Crystal	Space group	System	Functional	Remark	Result
HfN (hafnium nitride)	Fm-3m, No. 225	bound I–vacancy pair, with the vacancy on the N site,	PBEsol on rescaled r²SCAN geometries	not checked against measurements; the lowest interstitial has a host atom off its site, which may take a high barrier to reach; the small cell strains the interstitial, raising its energy; the small cell strains the trapped impurity, raising its energy	log10 of the vacancies per host atom needed to trap half of the I (100 °C) -82.3; log10 of the vacancies per host atom needed to trap half of the I (400 °C) -45.1; log10 of the vacancies per host atom needed to trap half of the I (800 °C) -27.9
monoclinic zirconium dioxide	-	Nb_Zr–Y_Zr center, charge -1, spin 1/2, about C1 symmetry, nucleus: Y with 7 O at 2.18 to 2.37 Å, part of the defect, 3.33 Å from the atom with the most spin	r²SCAN on HSE06 geometries	-	net spin on the atom (in its Voronoi cell) 0.000 electrons
monoclinic hafnia	-	C_O–V_O center, first O site 3-coordinate by Hf, mean 2.08 Å, second O site 3-coordinate by Hf, mean 2.08 Å, spin-only moments 1 μB (charge +3) and 0 μB (charge +2), charge +2 in a higher-lying local minimum	HISS	it has rearranged away from the named sites; one charge is never the lowest (negative U); such barriers missed their lab check, and real ones can be far lower	classical capture barrier from the configuration-coordinate curves (electron capture at charge +3) 1.31 eV; Marcus capture barrier (electron capture at charge +3) 0.60 eV
amorphous form of Ga2O3	-	Ga atom (bonded to 5 O; 2.92 Å from the defect) at an O vacancy holding one H (charge -1; as H on metal; the missing O was bonded to 3 Ga; nearest metals Ga at 1.5 Å, Ga at 1.7 Å, Ga at 2.0 Å, Ga at 3.1 Å and Ga at 3.3 Å)	r2SCAN	not checked against measurements; a learned potential made the glass; metals trap two of the electrons; without the cell's charged background, about 0.2 eV higher per unit of positive charge; with the core hole its sign may differ	initial-state Ga 1s binding-energy shift (relative to its element's mean in the defect-free film) 0.14 eV; initial-state Ga 1s binding-energy shift (relative to the same atom without the defect) -0.03 eV
amorphous SiO2 surface with 4.1 OH nm⁻²	-	etch step (*O)3Si(OH) + HF(g) + HF(g) → (*O)3SiF + HF(g) + H2O(g) (HF replacing OH, with a second HF as the proton's relay), initial first coordination shell of one Si: four O neighbors at 1.59, 1.61, 1.64, 1.65 Å, in-plane cell area 1.45 nm²	transition-state theory on ωB97M-V//r²SCAN+rVV10	r2SCAN+rVV10 missed its lab check on barriers; one patch of a glass that a learned potential made; one site of one small amorphous model; the surface is metastable, as it has a lower form	log10 of the rate constant of crossing the barrier in s⁻¹ (from the adsorbed state, 25 °C) -8.6; log10 of the rate constant of crossing the barrier in s⁻¹ (from the adsorbed state, 250 °C) 0.2; log10 of the rate constant of crossing the barrier in s⁻¹ (from the adsorbed state, 600 °C) 4.9
cubic yttria	Ia-3, No. 206	Ge_Y–Si_Y center, charge +2, on the Y site with 6 O at 2.25 to 2.33 Å, atom: Ge with 4 O at 1.78 to 1.82 Å, part of the defect	PBEsol ΔSCF on r²SCAN geometries	such values missed their lab check	core-level Ge 2p binding-energy shift (relative to Ge on Y's site at charge +1) 0.08 eV
wurtzite zinc oxide	P6_3mc, No. 186	Ag_Zn–In_Zn center, charge +1, spin 1/2, about C1 symmetry, nucleus: O with 3 Zn at 1.93 to 1.99 Å and 1 Ag at 2.07 Å, 2.07 Å from the atom with the most spin	HSE06	-	net p spin on the atom (in its PAW sphere) 0.125 electrons
amorphous In-Ga-Zn oxide (In:Ga:Zn = 3:2:1)	-	O atom (bonded to 4 In; 2.98 Å from the defect) at an O vacancy (charge 0; the missing O was bonded to 3 In; nearest metals In at 1.9 Å, In at 1.9 Å, In at 2.5 Å, In at 3.0 Å and Ga at 3.4 Å)	r2SCAN	such values missed their lab check; a learned potential made the glass	quadrupole coupling C_Q of ¹⁷O -3.06 MHz; field-gradient asymmetry η 0.73
AlH2(N(CH3)2) on NiAl(100) terminated by aluminum	-	-	RPBE//rev-vdW-DF2	the same calculation in rev-vdW-DF2 missed its lab check	adsorption energy (negative if bound) -2.05 eV; formation energy (against Al(s), CH4(g), NH3(g) and H2(g)) 0.72 eV
B1 magnesium oxide	-	B_Mg–Ga_Mg center, charge +1, spin 1/2, about Cs symmetry, nucleus: Ga with 6 O at 1.96 to 2.13 Å, part of the defect, 3.47 Å from the atom with the most spin	DD-PBE0 on HSE06 geometries	this charge is never the stable one; the isotropic part lacks core polarization	isotropic ⁶⁹Ga hyperfine coupling a -3.10 MHz; axial ⁶⁹Ga hyperfine coupling b (A∥ = a + 2b) 0.25 MHz
interstitial O2 molecule in a-InZnO with In:Zn = 1:3	-	at a site beside a void where it rests at charge 0 as a triplet O2 molecule, with O bonded to Zn at 2.45 Å, In at 2.46 Å, and O bonded to Zn at 2.34 Å, Fermi level at the conduction band minimum, against O2 gas	DD-PBE0	a learned potential made the glass; not checked against measurements, and a related check on crystals missed; without dispersion; one site in one model	formation energy (charge -1) 0.30 eV; formation energy (charge -2) -0.31 eV
pristine CoSi2(111) terminated by a complete Si–Co–Si triple layer	-	surface Co atom (bonded to 7 Si, and to Ti of the adsorbate; 0.6 Å below the adsorbate-free surface's top heavy atom) beside reacted TiI4 (split into I3Ti (on Co and Si) and I (on Co and Si)), 0.91 nm⁻² coverage	r²SCAN ΔSCF on r²SCAN+rVV10 geometries	its lab check passed, but had no case like this; its calibration, in a metal, may not carry over; other products may be lower	core-level Co 2p3/2 binding energy (from the Fermi level, calibrated to one measured line) 778.44 eV
ordered In0.5Al0.5P	P-4m2, No. 115	Co_i center	HSE06	a lower state may be missing; this method missed its lab check on levels	emission width at 300 K (hole capture at charge 0) 0.30 eV
amorphous form of In2O3	-	O atom (bonded to 4 In; 2.80 Å from the defect) at an O vacancy with one H 2.1 Å away (charge -1; as H on metal; the missing O was bonded to 3 In; the metals nearest to the vacant site are In at 1.6 Å, In at 1.8 Å, In at 2.1 Å, In at 3.6 Å and In at 3.8 Å)	r2SCAN	such values missed their lab check; a learned potential made the glass; it may ionize in a larger cell; metals trap two of the electrons, and in HSE06 such forms are almost never as stable as charge +1	quadrupole coupling C_Q of ¹⁷O 2.24 MHz; field-gradient asymmetry η 0.17
amorphous In-Zn oxide (In:Zn = 1:5)	-	Zn atom (bonded to 4 O; 3.52 Å from the defect) at an O vacancy with one H 2.7 Å away (charge -1; as H on metal; the missing O was bonded to 4 Zn; the metals nearest to the vacant site are Zn at 1.6 Å, Zn at 1.7 Å, Zn at 1.7 Å, Zn at 2.8 Å and Zn at 3.1 Å)	HSE06 on r²SCAN geometries	such values missed their lab check; a learned potential made the glass; metals trap two of the electrons, and in HSE06 such forms are almost never as stable as charge +1	quadrupole coupling C_Q of ⁶⁷Zn 17.4 MHz
amorphous phase of In-Ga-Zn-O with 5:1:6 cation stoichiometry	-	O atom (bonded to 2 In and 2 Zn; to 3 In and 1 Zn without the defect; 3.18 Å from the defect) at an O vacancy holding one H (charge -1; as H on metal; the missing O was bonded to 4 Zn; nearest metals Zn at 1.8 Å, Zn at 1.9 Å, Zn at 2.1 Å, Zn at 2.1 Å and Ga at 3.5 Å)	HSE06 on r²SCAN geometries	such values missed their lab check; a learned potential made the glass; it may ionize in a larger cell; metals trap two of the electrons, and in HSE06 such forms are almost never as stable as charge +1	quadrupole coupling C_Q of ¹⁷O -2.73 MHz